With HSE06 on r²SCAN geometries, we obtain for an O atom (bonded to 2 In and 1 Zn; 2.96 Å from the defect) at an O vacancy (charge +2; the missing O was bonded to 1 In and 2 Ga; nearest metals Ga at 2.4 Å, Zn at 2.7 Å, Ga at 2.7 Å, In at 2.8 Å and Zn at 2.8 Å) in a-InGaZnO4 (cooling rate 3 K/ps) (remark: such values missed their lab check; a learned potential made the glass) a nuclear quadrupole coupling constant C_Q of ¹⁷O of 6.19 MHz.